First-principles data

1. In4PAs2Sb (space group R3m): M08-HX calculated energy band gap 2.06 eV
2. Cd3Ca2Se4Te (space group #8), +2.25% axial strain along [100] at fixed cross-section: r2SCAN+D3(BJ) calculated energy band gap 1.02 eV
3. In2ScN3 (space group #164), biaxially strained by -1% in the (0001) plane: PBE0 calculated energy band gap 2.95 eV
4. YLa5O9 (space group #156): evGW0@r2SCAN calculated energy band gap 5.74 eV